Calculated properties

With PBEsol, we obtain for the (110) surface plane of cubic AuInSn (F$\bar{4}$3m) (thickness t = 9.3 Å) (remark: doubtful) a work function Φ of 4.32 eV. With r2SCAN, we obtain for cubic TaIrCu$_4$ (F$\bar{4}$3m) a cell volume per atom of 12.6 Å3/atom. With HSE06+D3(BJ), we obtain for a freestanding sheet of monoclinic InGeS$_3$ (C2/m) (number of layers: 1) a calculated minimum vertical band gap of 2.020 eV. Calculations on MgCd2HgTe4 (R3m) with WC (remark: doubtful: it includes the strain energy of another functional's geometry) yield a formation energy of -0.41 eV atom⁻¹. Calculations on the (100) face of Sr2FeMoO6 (I4/m, no. 87) (5.5 Å film) with PBEsol+SOC yield an electron affinity χ of 2.98 eV. Calculations on Ga on the Pb site in cubic K$_2$Pb$_2$O$_3$ (I2$_1$3) (1 of 8 replaced) with HSE06 yield a calculated width of the largest electronic gap close to E$_F$ of 0.867 eV and a calculated HOMO-LUMO gap of 0.000 eV. Calculations on the (001) surface plane of orthorhombic Ta$_5$WMo$_6$ (Immm) (thickness t = 6.8 Å) with r2SCAN yield a mean nearest-neighbor separation of 2.722 angstrom, a film thickness measured between the outermost atomic centers of 4.425 angstrom and a closest atom–atom distance of 2.714 angstrom. With HSE06, we obtain for the (010) surface plane of triclinic Pd$_5$Au$_4$Ag$_2$ (P$\bar{1}$) (thickness t = 4.8 Å) a calculated energy gap of 0.00 eV. Calculations on orthorhombic CsNa$_2$Bi (Pmmn) with PET-OMAD-S+D3(BJ) (machine-learned potential) (remark: doubtful: it relaxed to a cell whose proportions differ from the given one's by over 8%) yield a VRH shear modulus G of 10.50 GPa, a Hill-averaged Young's modulus of 25.27 GPa and a ν$_H$ of 0.204. With HSE06, we obtain for the (10$\bar{1}$1) surface plane of rhombohedral LaY$_4$ (R$\bar{3}$m) (thickness t = 9.2 Å) a calculated energy gap of 0.00 eV. Calculations on a neutral Ag vacancy in Zr6AgIn (Pm-3) (32-atom cell) with r2SCAN yield a DOS within ~0.4 eV of E$_F$ of 1.003 states/eV per atom. Calculations on the (100) surface plane of orthorhombic SrAu$_2$AgGe (Imm2) (thickness t = 8.8 Å) with r2SCAN yield a work function Φ of 3.72 eV. With LDA, we obtain for monoclinic MgGa$_2$Se$_2$Te$_2$ (C2) (remark: doubtful) an effective mass of electrons of 0.17 m₀. With LAK, we obtain for monoclinic In$_5$GaP$_4$As$_2$ (Cm) (remark: doubtful: it includes the strain energy of another functional's geometry) a formation energy of -0.46 eV atom⁻¹. With PBEsol, we obtain for orthorhombic Cu$_2$Al$_4$AsPSe$_4$ (C222) (remark: doubtful: it relaxed to a cell whose proportions differ from the given one's by over 8%) a B$_0$ of 75 GPa. With r2SCAN, we obtain for Cl on the Se site (3-fold site) in monoclinic Ga$_5$P$_3$Se$_3$ (Pm) (1 of 9 replaced) a lattice constant a of 3.892 angstrom, a lattice parameter b of 11.61 angstrom, a unit-cell edge length c of 5.514 angstrom, an average nearest-neighbor distance at the 3-coordinate dopant site of 2.545 angstrom and an atomic volume change ΔΩ/Ω$_0$ of 1.185 %.